With r2SCAN, we obtain for a boron interstitial in luzonite AlGa<sub>3</sub>As<sub>4</sub> (ordered phase of the alloy) a Bader charge of the B atom (defect charge +1) of -0.10 e, a Bader charge of the B atom (defect charge 0) of -0.28 e and a Bader charge of the B atom (defect charge -1) of -0.35 e.